With DFT (PBEsol), we obtain for Fe2O6Sr (P-31m, trigonal) a net magnetic moment μ of 0.67 Bohr magnetons per atom.